Simulation summary

the reaction Ti(CH2)(CH3)* → Ti(CH3)* + CH2* on Si/Ti-terminated Ti5Si3(0001) was studied in rev-vdW-DF2 (remark: the program warned about an electronic state), where its breaking Ti-C bond distance at the TS equals 2.55 angstrom, its magnitude of the imaginary vibrational wavenumber at the saddle point, slab kept rigid equals 56 cm⁻¹, its q_Bader(ads) at the TS equals -0.65 e and its zero-point energy correction to the forward activation energy equals -0.01 eV.